formula & system & functional & remark & result \\
\hline
hydroxylated (101) surface of α-cristobalite SiO2, 4.9 OH nm⁻², all single silanols & reaction O-Co(iPr-amd)* + H2S → O-Co(SH)* + HiPr-amd (co-reactant's ligand exchange; following O-H* + Co(iPr-amd)2 → O-Co(iPr-amd)* + HiPr-amd; the grafted Co is bonded to one O and one OH of the surface; iPr-amd = N,N'-diisopropylacetamidinato), 1.63 nm² surface cell & HSE06-D3(BJ)//r2SCAN+rVV10 & r2SCAN+rVV10 missed its lab check on barriers; the reference surface isn't in its lowest form; the reference surface relaxed to a lower form & activation barrier (from the adsorbed state) 0.16 eV; transition-state energy (relative to the separated reactants) -0.36 eV; reverse barrier (from the adsorbed products) 0.60 eV; overall barrier (largest rise from any state to a later one, desorption included) 1.27 eV \\
a-WO3 & reaction W-O + HF → W-F + H-O of one molecule with one W-O bond, at the bond giving the lowest saddle point located & r2SCAN on r2SCAN+rVV10 geometries & barely checked against measurements; a learned potential made the glass; its cells are open ones, with large voids; probably about 0.2 eV too low, to judge by coupled cluster on molecules; the search is unsure in glasses with a metal; the molecule may have easier ways to react; the attacked bond doesn't fully break; a higher saddle may lie on the way & activation barrier (from the molecule's lowest state beside the bond) 0.06 eV \\
NiCl2(10-14) slab & ligand transfer Cl* + HBr → Br* + HCl, which hands Br to a top Ni atom (originally bonded to 5 Cl), 1.44 nm² surface cell & HSE06-D3(BJ)//r2SCAN+rVV10 & r2SCAN+rVV10 missed its lab check on barriers; the saddle may be that of another motion & activation barrier (from the adsorbed state) 1.34 eV; transition-state energy (relative to the separated reactants) 0.98 eV; reverse barrier (from the adsorbed products) 0.16 eV \\
LiF(100) & ligand transfer F* + AlCl(CH3)2 → Cl* + AlF(CH3)2, which hands Cl to a top Li atom (originally bonded to 5 F), 1.18 nm² cell & ωB97M-V//r2SCAN+rVV10 & r2SCAN+rVV10 missed its lab check on barriers; no saddle was found & activation barrier (from the adsorbed state) 1.42 eV \\
NH2- and H-passivated Si(100)-2×1 with one of each per dimer, lined up on opposite sides of the dimer row & reaction N-H* + AlCl3 → N-AlCl2* + HCl (first ligand exchange), 1.18 nm² supercell & HSE06-D3(BJ)//r2SCAN+rVV10 with a ωB97M-V cluster correction & r2SCAN+rVV10 missed its lab check on barriers; the saddle may be that of another motion & activation barrier (from the adsorbed state) 0.91 eV; transition-state energy (relative to the separated reactants) -1.24 eV; reverse barrier (from an intermediate) 0.29 eV; overall barrier (largest rise from any state to a later one, desorption included) 1.26 eV \\
otherwise clean GaSb(110) & reaction CH3* + H* → CH4(g) (recombinative desorption) at two top atoms that face each other across a trough (Ga-CH3 and Sb-H), 1.58 nm² cell & rev-vdW-DF2//r2SCAN+rVV10 & r2SCAN+rVV10 missed its lab check on barriers & activation barrier 1.00 eV; reverse barrier (from the adsorbed products) 1.95 eV \\
amorphous Si3N4 with 4.3 NH2 and 4.3 NH per nm² & etch step (*N)3SiF + HF(g) → (*N)2SiF2 + *NH (HF breaking the Si-N back bond, with a neighbouring group of the surface as the proton's relay), at the Si that starts bonded to F at 1.61, N at 1.74, N at 1.74 and N at 1.75 Å, whose 1.74 Å bond breaks, 1.16 nm² cell & r2SCAN+rVV10 & this method missed its lab check on barriers; a higher saddle may lie on the way; a proton is already shared or passed in the adsorbed state; its edge-sharing tetrahedra may be unusually reactive; one patch of a glass that a learned potential made; one site of one small amorphous model; the saddle covers only a later part of the step; the surface is metastable, as it has a lower form & activation barrier (from the adsorbed state) 1.92 eV \\
bare NiO(100) & ligand transfer O* + SOCl2 → O-SOCl* + Cl*, which hands Cl to a top Ni atom (originally bonded to 5 O), 1.38 nm² cell & rev-vdW-DF2//r2SCAN+rVV10 & not checked against measurements; a higher saddle may lie on the way; a surface atom is also pulled from its site; the saddle covers only a later part of the step; the saddle may be that of another motion & activation barrier (from the adsorbed state) 0.59 eV \\
a-Hf2Si2O5N2 & reaction Si-O + HBr → Si-Br + H-O of one molecule with one Si-O bond, one bond chosen as representative, 1.67 Å long, coordination 2 O + 2 N at the attacked Si and 2 Si at the leaving O, angle at that O 129° & PBE0-D3(BJ) on r2SCAN+rVV10 geometries & barely checked against measurements; a learned potential made the glass; other bonds change too; probably about 0.2 eV too low, to judge by coupled cluster on molecules; the search is unsure in glasses with a metal; the highest of 2 saddles; includes the molecule's move from another atom, where it may react more easily & activation barrier (from the molecule's lowest state beside the bond) 0.11 eV \\
β-Mo2N (001), clean surface & etch step CF4(g) → CF3 (on 3 Mo) + F (on 1 Mo) (CF4 breaking its C-F bond), 1.44 nm² surface cell & rev-vdW-DF2//r2SCAN+rVV10 & not checked against measurements; its electronic state is in doubt; r2SCAN+rVV10's magnetism here may be an artefact; the surface is metastable, as it has a lower form & activation barrier (from the adsorbed state) 0.85 eV; transition-state energy (relative to the separated reactants) 0.70 eV; reverse barrier 3.04 eV; overall barrier (largest rise from any state to a later one) 0.85 eV \\
hydroxylated anatase TiO2(001), with 4.7 terminal OH per nm² & reaction OH* + MeSO3H → O3SMe* + H2O (surface group's replacement), 1.28 nm² cell & RPBE//r2SCAN+rVV10 & not checked against measurements; a higher saddle may lie on the way; the saddle covers only a later part of the step & activation barrier (largest rise from a minimum to a saddle) 0.51 eV; transition-state energy (relative to the separated reactants) 0.13 eV; overall barrier (largest rise from any state to a later one, desorption included) 0.64 eV \\
hydrogen-terminated InN(000-1) surface & reaction H* + H* → H2(g) (recombinative desorption) at two neighbouring top atoms (N-H and N-H), 3/4 ML H, 1.30 nm² supercell & rev-vdW-DF2//r2SCAN+rVV10 & r2SCAN+rVV10 missed its lab check on barriers; a spin crossing wasn't calculated & activation barrier 4.82 eV \\
Ge(110) with a single hydrogen atom chemisorbed on each first-layer germanium atom & etch step (*Ge)(*GeH)2Ge• + CH3Cl(g) → (*Ge)(*GeH)2GeCl + CH3(g) (the dangling bond taking Cl from CH3Cl), 1.36 nm² surface cell & HSE06-D3(BJ)//r2SCAN+rVV10 & this method missed its lab check on barriers; semilocal DFT tends to lower or remove radicals' barriers & activation barrier (from the adsorbed state) 0.56 eV; transition-state energy (relative to the separated reactants) 0.30 eV; reverse barrier (from the adsorbed products) 0.52 eV; overall barrier (largest rise from any state to a later one, desorption included) 0.56 eV \\
(100)-(2×1) Si0.5Ge0.5 with one Cl on each dimer atom & etch step (*Si)GeCl3 + Cl(g) → *Si• + GeCl4(g) (Cl• breaking the last Ge-Si back bond, from the Ge side; once the site has reacted with 2 Cl2), Ge site, starting bonds (Å): Cl 2.17, Cl 2.18, Cl 2.19, Si 2.53, cell 1.22 nm² & HSE06-D3(BJ)//r2SCAN+rVV10 with a ωB97M-V cluster correction & r2SCAN+rVV10 missed its lab check on barriers; a lower path may exist; includes the strain of a crowded layer; one random arrangement of the alloy; semilocal DFT tends to lower or remove radicals' barriers & activation barrier (from the adsorbed state) 0.56 eV; reverse barrier (from the adsorbed products) 4.27 eV; overall barrier (largest rise from any state to a later one, desorption included) 0.56 eV \\
monoclinic HfO2(-111) bearing 2.3 terminal OH and 2.3 bridging OH per nm² (hydroxylated) & reaction O-H* + O-AlMe2* → (O)2AlMe* + CH4 (later ligand exchange; following O-H* + AlMe3 → O-AlMe2* + CH4; the grafted Al is bonded to one O and one OH of the surface), 1.31 nm² supercell & HSE06-D3(BJ)//r2SCAN+rVV10 & r2SCAN+rVV10 missed its lab check on barriers & activation barrier 1.36 eV; reverse barrier (from the adsorbed products) 1.25 eV \\
(100) face of β-ZrF4 & ligand transfer F* + CH3OH → OCH3* + HF, which hands OCH3 to a top Zr atom (originally bonded to 6 F), 1.54 nm² surface cell & RPBE//r2SCAN+rVV10 & r2SCAN+rVV10 missed its lab check on barriers; the saddle may be that of another motion & activation barrier (from the adsorbed state) 0.99 eV; transition-state energy (relative to the separated reactants) 0.47 eV; reverse barrier (from the adsorbed products) 0.02 eV; overall barrier (largest rise from any state to a later one, desorption included) 0.99 eV \\